Calculated properties

crystal	system	theory	remark	stable charge across the gap of amorphous InGaZn4O7 [e]
Ti substituting for Zn near the a-HfO2/a-InGaZn4O7 interface	within non-crystalline InGaZn4O7, 2.0 Å from interface no. 1	HSE	one site in one model; shallow levels aren't counted	2
Al substituting for Zn, with H added, near the a-Al2O3/a-InGaZn4O7 interface	within non-crystalline InGaZn4O7, 6.7 Å from interface no. 1	r²SCAN	one site in one model; shallow levels aren't counted	2